We ran r2SCAN meta-GGA on Mo$_{2}$NiRh (100) (I4/mmm) (3.7 Å film) and found that its near-Fermi-level density of states (DOS, window half-width ≈ 0.2 eV) is 1.074 states/eV per atom.